Simulation summary

lanthanum vanadate (LaVO4) (space group P2_1/c) by DFT-r2SCAN → d_NN(V–O) 1.69 Å, d_NN(La–O) 2.50 Å
Ba3HfSn2O9 (space group P-3m1) by DFT-r2SCAN → d_NN(Sn–O) 2.06 Å, d_NN(Hf–O) 2.08 Å, d_NN(Ba–O) 2.91 Å